First-principles data

Formula  Symmetry  Case  Functional  Remark  b(¹⁹⁵Pt) (A_∥ = a_iso + 2b) [MHz]
HfZrO4  Pc  Pt on Hf's site, polar orthorhombic phase, Hf and Zr in alternate (001) planes, charge -1, spin 1/2, about C1 symmetry, nucleus: Pt with 5 O at 2.02 to 2.20 Å, part of the defect and with the most spin  DD-PBE0 on HSE06 geometries  transition-metal guests' couplings missed their lab check; the orbital term is left out, and may be large  233
zinc-blende GaAs  F-43m  interstitial Pt, charge +1, spin 1/2, about C1 symmetry, nucleus: Pt with 3 As at 2.36 to 2.62 Å and 3 Ga at 2.43 to 2.73 Å, part of the defect, 2.36 Å from the atom with the most spin  r2SCAN on HSE06 geometries  transition-metal guests' couplings missed their lab check; the orbital term is left out, and may be large; in a test radical the isotropic part was over 25% off the all-electron value  -57.7